Simulation summary

1. Zr3SOSe3Te (space group Cm): r2SCAN+D3(BJ) (remark: doubtful: the cell and its end members may not have kept one structure) energy of mixing from Zr3S2Se3Te and Zr3O2Se3Te in the Cm structure -2.269 meV/atom